crystal; symmetry; system; method; result
TiCoC2; P4/nmm; -; LDA; density of electronic states g(E) within roughly 0.2 eV on either side of the Fermi level 0.567 states/eV per atom
NiIr₅; Cmmm; +2% (001) biaxial strain; r2SCAN; "density of electronic states g(E) within roughly 0.2 eV on either side of the Fermi level 1.228 states/eV per atom; strain-induced change in total energy 16.54 meV/atom; average in-plane normal stress (+ tensile, − compressive) 9.358 GPa"